First-principles data

| Crystal | Symmetry | Theory | Reflection dip wavelength λ_dip [nm] | Reflectance at the dip [%] |
|---|---|---|---|---|
| hexagonal CaNbGe3 | P63/mmc | r²SCAN | 400 | 48 |
| YScZn2 | Fm-3m | r²SCAN | 480 | 39 |
| cubic Ho5Mg24 | I-43m | r²SCAN | 510 | 67 |
| tetragonal SrCuGa2Al | I-4m2 | r²SCAN | 740 | 40 |
| D022 VPd3 | - | r²SCAN | 560 | 59 |
| tetragonal Y3RuZn2 | P4/mmm | r²SCAN | 400 | 38 |
| tetragonal BaPd2AsP | I4/mmm | r²SCAN | 460 | 33 |
| monoclinic Ba2PdIn3 | Cm | r²SCAN | 470 | 47 |
| Sr2Ag4SnBi3 | P-4m2 | r²SCAN+rVV10 | 580 | 40 |
| hexagonal Ta5Al3B | P63/mcm | r²SCAN | 690 | 53 |
| tetragonal LaMgCu2Zn | I-4m2 | r²SCAN | 650 | 61 |
| tetragonal Rb2AgCl2F2 | I4/mmm | r²SCAN | 450 | 7 |